Calculated properties

[HSE06@PBE] cubic SbNa3, (110) facet, 10.7 Å thick film: E_vac − E_VBM = 3.56 eV; vs measured: SbNa3 (P63/mmc): ionisation energy 3.1 eV (film, effective photoemission threshold of photocathode)
[PW91] BeZnO2 [P3m1], (11-20) facet, 7.4 Å thick film: E_vac − E_VBM = 5.96 eV